Computed values

4H-carborundum, Cl(C)-H(i) pair, 4H polytype, charge -1, spin 1/2, on the hexagonal site of C, about C1 symmetry, nucleus: H with 1 Si at 1.49 Å, part of the defect, 5.26 Å from the atom with the most spin
functional: HSE06 hybrid DFT
isotropic ¹H HFCC a_iso: -0.22 MHz
¹H anisotropic hyperfine constant b (A∥ = a + 2b): 0.28 MHz
atomic spin population (Voronoi partitioning): 0.000 electrons

Si-doped t-HfO2 (P42/nmc) at 12.5% of cation sites, with dopants filling successive neighbouring cation planes perpendicular to the polar-phase c axis, variable-cell relaxation to zero stress, Hf28Si4O64 supercell
functional: r2SCAN+rVV10
remark: the tetragonal cell is distorted, and is tetragonal only on average
density: 9.791 g cm⁻³
effective infrared-active mode frequency: 263 cm^-1

Ru (elemental ruthenium) in #194, free-standing 1.07 nm thick (0001) film, 5 atomic layers thick, top surface covered by an ordered nitrogen overlayer at 7.9 atoms nm⁻², T = 300 K, current ∥ [1-100]
functional: r2SCAN meta-GGA
remark: not checked against measurements
width-normalised ballistic conductance for a chemical potential shift of -0.2 eV: 17.4 G₀/nm
width-normalised ballistic conductance for a chemical potential shift of -0.1 eV: 17.9 G₀/nm
width-normalised ballistic conductance for a chemical potential shift of +0.1 eV: 18.4 G₀/nm
width-normalised ballistic conductance for a chemical potential shift of +0.2 eV: 18.9 G₀/nm

SF6 on the bare (111) surface of bixbyite Y2O3, adsorbed without dissociation, 0.52/nm²
functional: r2SCAN+rVV10
remark: at best metastable, as a reacted form is lower in r2SCAN+rVV10
Q_Bader(adsorbate), net: -0.05 e
change in vacuum level on adsorption: -0.26 eV

InGaZnO4 in the amorphous phase, H atom (neighbours Zn at 1.59 Å (which has 3 O), Zn at 1.74 Å (4 O); nearest O at 2.42 and 2.57 Å) at interstitial H (charge -1; as H on metal; nearest metals Zn at 1.6 Å, Zn at 1.7 Å, Ga at 2.5 Å, Ga at 2.8 Å and In at 3.5 Å)
functional: LAK on r2SCAN geometries
remark: such values missed their lab check, which had only other elements; a learned potential made the glass; usually not the lowest form at this charge; includes a lasting rearrangement of the glass
²H QCC (C_Q): 0.073 MHz
quadrupolar asymmetry parameter ηQ: 0.34

AlN with dual cation substitution by Zn (12.5%) and Zr (12.5%) in the layered-hexagonal (h-BN-type) phase, layers held planar, zero external stress, random alloy modelled by one Al36Zn6Zr6N48 SQS
functional: DFT-LDA
remark: not checked against measurements
lattice parameter a: 3.347 Å
lattice parameter c: 4.266 Å

splitting of the Si–F bond in SiH(SiH3)2–F (a cluster mimicking Si after halogen-based etching) by molecular water under aqueous conditions, in neat water with 3 additional explicit waters, associative route
functional: ωB97M-V/C-PCM//B3LYP-D4
remark: this method missed its lab check
Gibbs free energy barrier at 25 °C (largest rise from the reactants or any preceding minimum): 78.9 kJ/mol
log10 of the Eyring rate constant per bond (s⁻¹) in pure water at 25 °C: -1.0

bare W(110) surface, C atom (bonded to H and 2 C, and to W of the surface; C-C 1.43 to 1.47 Å, C-surface W 2.20 Å; one of 3 alike) of intact adsorbed benzene, surface concentration Γ = 0.88 nm⁻²
functional: r2SCAN+rVV10
bond length d(C-H): 1.08 Å
height above the topmost non-hydrogen atom of the adsorbate-free surface: 2.2 Å

an isolated pair of neutral Mo and I atoms, lowest electronic state found, relative to the separate atoms
functional: scalar-relativistic r2SCAN
remark: not checked against measurements
interaction energy at a separation of 1.4 Å: 55.58 eV
interaction energy at a separation of 1.5 Å: 36.86 eV
interaction energy at a separation of 1.6 Å: 24.09 eV
interaction energy at a separation of 1.8 Å: 9.067 eV
interaction energy at a separation of 2 Å: 2.011 eV
interaction energy at a separation of 2.2 Å: -1.187 eV

asymmetric 71° grain boundary (0 -1 1)/(2 -3 1) in δ-Ni2Si
functional: PBEsol + Landauer transport
remark: the same calculation in r2SCAN missed its lab check on pure metals' clean boundaries
RA: 1.23 fΩ m²
1 − T̄ for electrons incident from the (0 -1 1) grain (T̄ = mean transmission probability): 43.3 %
1 − T̄ for electrons incident from the (2 -3 1) grain (T̄ = mean transmission probability): 45.7 %
conductance per area from the Landauer formula: 0.3633 ×10¹⁵ S/m²

strained Si0.75Ge0.25(001)-(2×1):H, lattice-matched in plane to Si (−1.0%), with the reaction site excluded from the H coverage, reaction SiHCl3(g) → SiHCl2* + Cl* (dissociative adsorption) at the two atoms of one dimer (bare Ge and bare Ge), surface supercell of 2.36 nm²
functional: r2SCAN+rVV10
remark: not checked against measurements; one random arrangement of the alloy
adsorption energy prior to reaction, negative for binding: -0.40 eV
overall reaction energy, from the separated reactants to the product: -1.69 eV

F_O in amorphous In-Ga-Zn-O (In:Ga:Zn = 3:2:1), charge -1, as a fluoride ion, with two electrons trapped near it, with F bonded to Zn at 2.12 Å, In at 2.14 Å
functional: r2SCAN meta-GGA
remark: a learned potential made the glass
highest defect-mode frequency in the harmonic, fixed-host approximation: 358 cm^-1
net Bader charge of that fluorine atom: -0.81 e

amorphous hydrogenated silicon carbonitride (a-SiCN:H) containing 21 at.% hydrogen (Si46N32C26H28 model), one Xe atom, bottleneck in one cell, ring of 10 Si + 5 C + 5 N, center 1.66 Å from the closest atom of the pristine glass, closest contact d(Xe–H) = 2.37 Å
functional: r2SCAN+rVV10
remark: the glass is a bond-switching model; counted from a lower form of the glass
hopping distance for the barrier crossing: 5.2 Å
largest shift in position of a glass atom from before to after the hop: 0.7 Å
ETS − E(shallower site) for that single hop at coarser settings: 0.03 eV
migration energy Em for that individual jump from its deeper side, computed with coarser settings: 4.26 eV

gaseous TaH3, name: tantalum trihydride
functional: ωB97X-D3(BJ)
shortest center-to-ligand Ta-H distance: 1.786 Å
longest center-to-ligand Ta–H distance: 1.806 Å
min ∠H-Ta-H: 116 deg
maximum H-Ta-H angle: 122 deg

monoclinic (P21/c) Hf0.5Zr0.5O2 with Y on 6.25% of the cation sites, Sc on 6.25% of the cation sites and compensating vacancies on 3.12% of the O sites, stress-free, one quasi-random Hf14Zr14Y2Sc2O62 cell
functional: r2SCAN+rVV10
mean Born charge of yttrium: 3.90 e
mean Born charge of hafnium: 5.11 e
mean Born charge of zirconium: 5.17 e
mean Born charge of scandium: 3.93 e
mean Born charge of oxygen: -2.57 e

gas-phase ion-pair formation e⁻ + Se(OH)(OMe) → Se(OH)⁻ + OCH3⁺ (rearranged) + e⁻
functional: B2GP-PLYP-D3(BJ)//ωB97X-D3(BJ)
remark: not checked against measurements
thermochemical threshold at 0 K: 7.88 eV

an isolated pair of neutral Al and Tc atoms, lowest electronic state found, relative to the separate atoms
functional: scalar-relativistic PBE0
remark: not checked against measurements
interaction energy at a separation of 0.5 Å: 1078.6 eV
interaction energy at a separation of 0.6 Å: 606.5 eV
interaction energy at a separation of 0.7 Å: 370.1 eV
interaction energy at a separation of 0.8 Å: 236.4 eV
interaction energy at a separation of 0.9 Å: 152.5 eV
interaction energy at a separation of 1 Å: 97.60 eV

RhCl(PF3)* dissociation into RhCl* and PF3* on N-precovered Rh(111) (6.0 N/nm²), A = 1.01 nm²
functional: r2SCAN+rVV10//rev-vdW-DF2
remark: this method puts whole depositions too far uphill; the layer rearranges into a lower form than its reference; the layer has a lower arrangement that the search missed; the slab's lower magnetic state isn't used
reaction energy E_rxn, non-interacting separate adsorbates: -0.19 eV

process NBr(g) + e⁻ → N⁺(g) + Br(g) + 2e⁻
functional: B2GP-PLYP-D3(BJ)//ωB97X-D3(BJ)
remark: not checked against measurements
thermochemical threshold at 0 K: 16.54 eV

Mo(CO)6 adsorbed on bare α-quartz SiO2(0001), closed by siloxane bridges, coverage 0.70 per nm², intact
functional: r2SCAN+rVV10
Q_Bader(adsorbate), net: 0.00 e
change in vacuum level on adsorption: 0.08 eV

polar orthorhombic (Pca21) HfO2, (101) film, equibiaxial strain +1%, lowest known unconstrained path from this search for polarization switching in 32 f.u.
functional: HSE06 on r2SCAN+rVV10 geometries
remark: not checked against measurements
activation barrier for ferroelectric switching: 73.6 meV per formula unit

AlN (wurtzite), Li content 8.33% and Ti content 16.7% of cation sites, zero external stress, random alloy modelled by one Al36Ti8Li4N48 SQS
functional: HSE06 hybrid DFT
remark: this method missed its lab check
calculated band gap Eg (counting any defect levels): 2.21 eV

β-trisilicon tetranitride, V(N)-H(i) pair, charge +1, spin 1/2, on the N site with 3 Si at a mean 1.73 Å, about Cs symmetry, nucleus: Si with 1 H at 1.54 Å and 3 N at 1.70 to 1.71 Å, 3.38 Å from the atom with the most spin
functional: HSE06 hybrid DFT
remark: this charge is never the stable one; the isotropic part lacks core polarization
isotropic hyperfine constant a(²⁹Si): -251 MHz
anisotropic HF interaction constant b for ²⁹Si (defined by A∥ = a + 2b): -23.4 MHz

non-crystalline In–Ga–Zn oxide with [In]:[Ga]:[Zn] = 2:2:1, Zn atom (bonded to 6 O at 2.02 to 2.31 Å), quenched structure 6, no defects
functional: LAK on r2SCAN geometries
remark: such values missed their lab check; a learned potential made the glass; the sign means little, as η is near 1
⁶⁷Zn quadrupole coupling C_Q (eQV_zz/h): 15.9 MHz

lone palladium adatom on the graphene surface
functional: DFT (PBEsol)
remark: the same calculation in r2SCAN+rVV10 missed its lab check on metal adatoms
adatom adsorption energy, E_ads = E(slab+atom) − E(slab) − E(atom): -1.537 eV

C2 adsorbed on Si-terminated TiSi2(111) (Strukturbericht C54)
functional: rev-vdW-DF2
shortest interfacial C–Si bond, adsorbate C to surface Si: 1.92 Å
shortest interfacial C–Ti bond, adsorbate C to surface Ti: 2.14 Å
d_C–C of the adsorbed species: 1.42 Å

non-crystalline In–Ga–Zn oxide with [In]:[Ga]:[Zn] = 5:1:3, O atom (neighbours Zn at 1.95 Å (which has 4 O), In at 2.14 Å (6 O), In at 2.17 Å (5 O), In at 2.19 Å (6 O); 2.89 Å from the defect) at an O vacancy holding two H (charge 0; as two H on metals; the missing O was bonded to 2 In and 1 Zn; nearest metals In at 2.1 Å, In at 2.1 Å, Zn at 2.2 Å, In at 3.2 Å and Zn at 3.2 Å)
functional: HSE06 ΔSCF on r2SCAN geometries
remark: not checked against measurements; a learned potential made the glass
O 1s core-level binding energy shift relative to the O average in the defect-free film: -0.09 eV

two-atom system of uncharged Na and Os in free space, lowest state found, positive when the dipole vector (− to +) points toward Os
functional: scalar-relativistic r2SCAN
μ at 0.25 Å separation: 2.38 D
μ at 0.3 Å separation: 0.76 D
μ at 0.35 Å separation: 0.42 D
μ at 0.4 Å separation: -0.27 D
μ at 0.45 Å separation: -1.72 D
μ at 0.5 Å separation: -1.39 D

non-crystalline In–Ga–Zn oxide with [In]:[Ga]:[Zn] = 1:1:4, Zn atom (bonded to 3 O and 1 H; to 4 O without the defect; 1.72 Å from the defect) at an O vacancy holding one H (charge -1; as H on metal; the missing O was bonded to 1 In and 2 Zn; nearest metals Zn at 1.9 Å, Zn at 1.9 Å, In at 2.5 Å, Zn at 3.0 Å and Ga at 3.1 Å)
functional: LAK on r2SCAN geometries
remark: such values missed their lab check; a learned potential made the glass; metals trap two of the electrons, and in HSE06 such forms are almost never as stable as charge +1; includes a lasting rearrangement of the glass; the sign means little, as η is near 1
⁶⁷Zn quadrupole coupling C_Q (eQV_zz/h): 15.1 MHz

amorphous MoO3 with 4.1 OH per nm² (a model of molybdenum's native oxide), tetrakis(dimethylamido)hafnium adsorbed on a full inhibitor layer of ethanol (bound by EtOH + OH* → C2H5O* + H2O; 3.4 per nm²), 1.46 nm² cell
functional: r2SCAN+rVV10
remark: not checked against measurements; includes a rearrangement of the surface; one patch of a glass that a learned potential made
molecular adsorption energy (negative if bound): -1.88 eV

the gas-phase reaction Sn(hmds)2 → Sn(hmds) + hmds, hmds: bis(trimethylsilyl)amido
functional: a collision-limit estimate on ωB97M-V//PBE0-D3(BJ)
remark: not checked against measurements
log10 of the upper limit to the high-pressure-limit rate constant (s⁻¹) at 200 °C: -13.8
log10 of the upper limit to the high-pressure-limit rate constant (s⁻¹) at 300 °C: -7.4
log10 of the upper limit to the high-pressure-limit rate constant (s⁻¹) at 400 °C: -3.0

surface-bound NbF5 on silicon-terminated NbSi2(10-12)
functional: rev-vdW-DF2
adsorption-induced change in zero-point energy: 0 eV
adsorbate net charge from Bader charge analysis: -2.00 e
change in work function due to adsorption of one adsorbate per 1.53 nm²: 0.15 eV
top harmonic vibrational frequency of the adsorbed species: 611 cm^-1